DFT results

## AgGaOS (P21/c)
HSE06 results
calculated band gap: 1.8 eV